compound	space group	theory	result
K2Re3Se6	C2/c	r2SCAN + SOC	spin-splitting energy ΔE (VB) 0.00 meV; VB spin-splitting coefficient α 0.00 eV Å; CB spin splitting 0.00 meV; conduction-band spin-splitting constant α 0.00 eV Å
CsCO2F	P21/m	r2SCAN + SOC	spin-splitting energy ΔE (VB) 0.00 meV; VB spin-splitting coefficient α 0.00 eV Å; CB spin splitting 0.00 meV; conduction-band spin-splitting constant α 0.00 eV Å
C14H13AgN2O10	P-1	r2SCAN + SOC	spin-splitting energy ΔE (VB) 0.00 meV; VB spin-splitting coefficient α 0.00 eV Å; CB spin splitting 0.00 meV; conduction-band spin-splitting constant α 0.00 eV Å
C10H8O2	P-1	r2SCAN + SOC	spin-splitting energy ΔE (VB) 0.00 meV; VB spin-splitting coefficient α 0.00 eV Å; CB spin splitting 0.00 meV; conduction-band spin-splitting constant α 0.00 eV Å
CaSnP4O12	C2/c	r2SCAN + SOC	spin-splitting energy ΔE (VB) 0.00 meV; VB spin-splitting coefficient α 0.00 eV Å; CB spin splitting 0.00 meV; conduction-band spin-splitting constant α 0.00 eV Å
BaBeS2	Ama2	r2SCAN + SOC	spin-splitting energy ΔE (VB) 0.00 meV; CB spin splitting 1 meV
PdBrCl3	P1	r2SCAN + SOC	spin-splitting energy ΔE (VB) 5 meV; VB spin-splitting coefficient α 0.09 eV Å; CB spin splitting 17 meV; conduction-band spin-splitting constant α 0.11 eV Å
Rb2NbSe2S	C2/m	r2SCAN + SOC	spin-splitting energy ΔE (VB) 0.00 meV; VB spin-splitting coefficient α 0.00 eV Å; CB spin splitting 0.00 meV; conduction-band spin-splitting constant α 0.00 eV Å
AgAs2	P21/c	r2SCAN + SOC	spin-splitting energy ΔE (VB) 0.00 meV; VB spin-splitting coefficient α 0.00 eV Å; CB spin splitting 0.00 meV; conduction-band spin-splitting constant α 0.00 eV Å
Ti(IO3)4	P-1	r2SCAN + SOC	spin-splitting energy ΔE (VB) 0.00 meV; VB spin-splitting coefficient α 0.00 eV Å; CB spin splitting 0.00 meV; conduction-band spin-splitting constant α 0.00 eV Å
Zn(NO3)2·2H2O	P21/c	r2SCAN + SOC	spin-splitting energy ΔE (VB) 0.00 meV; VB spin-splitting coefficient α 0.00 eV Å; CB spin splitting 0.00 meV; conduction-band spin-splitting constant α 0.00 eV Å
CsKGeSeS2	C2/m	r2SCAN + SOC	spin-splitting energy ΔE (VB) 0.00 meV; VB spin-splitting coefficient α 0.00 eV Å; CB spin splitting 0.00 meV; conduction-band spin-splitting constant α 0.00 eV Å
K2Zn(SO4)2	P21/c	r2SCAN + SOC	spin-splitting energy ΔE (VB) 0.00 meV; VB spin-splitting coefficient α 0.00 eV Å; CB spin splitting 0.00 meV; conduction-band spin-splitting constant α 0.00 eV Å
Ra2GaGeN	P21/m	r2SCAN + SOC	spin-splitting energy ΔE (VB) 0.00 meV; VB spin-splitting coefficient α 0.00 eV Å; CB spin splitting 0.00 meV; conduction-band spin-splitting constant α 0.00 eV Å
HgC2NH8Br3	P21/m	r2SCAN + SOC	spin-splitting energy ΔE (VB) 0.00 meV; VB spin-splitting coefficient α 0.00 eV Å; CB spin splitting 0.00 meV; conduction-band spin-splitting constant α 0.00 eV Å
MgGeS3	C2/m	r2SCAN + SOC	spin-splitting energy ΔE (VB) 0.00 meV; VB spin-splitting coefficient α 0.00 eV Å; CB spin splitting 0.00 meV; conduction-band spin-splitting constant α 0.00 eV Å
PbIn2S4	Pnma	r2SCAN + SOC	spin-splitting energy ΔE (VB) 0.00 meV; VB spin-splitting coefficient α 0.00 eV Å; CB spin splitting 0.00 meV; conduction-band spin-splitting constant α 0.00 eV Å
Cs2TiBr2F4	I4/mmm	r2SCAN + SOC	spin-splitting energy ΔE (VB) 0.00 meV; VB spin-splitting coefficient α 0.00 eV Å; CB spin splitting 0.00 meV; conduction-band spin-splitting constant α 0.00 eV Å
C8H10N2O4	P-1	r2SCAN + SOC	spin-splitting energy ΔE (VB) 0.00 meV; VB spin-splitting coefficient α 0.00 eV Å; CB spin splitting 0.00 meV; conduction-band spin-splitting constant α 0.00 eV Å
Cs2SiH5F	I4mm	r2SCAN + SOC	spin-splitting energy ΔE (VB) 0.00 meV; CB spin splitting 0.00 meV
ZnBeO2	I-42d	r2SCAN + SOC	spin-splitting energy ΔE (VB) 0.00 meV; CB spin splitting 0.00 meV
C8H15AlN4O8P2	P-1	r2SCAN + SOC	spin-splitting energy ΔE (VB) 0.00 meV; VB spin-splitting coefficient α 0.00 eV Å; CB spin splitting 0.00 meV; conduction-band spin-splitting constant α 0.00 eV Å
CsTl4Br5	Immm	r2SCAN + SOC	spin-splitting energy ΔE (VB) 0.00 meV; VB spin-splitting coefficient α 0.00 eV Å; CB spin splitting 0.00 meV; conduction-band spin-splitting constant α 0.00 eV Å
NaLiTl2Cl8	I-4	r2SCAN + SOC	spin-splitting energy ΔE (VB) 0.00 meV; CB spin splitting 0.00 meV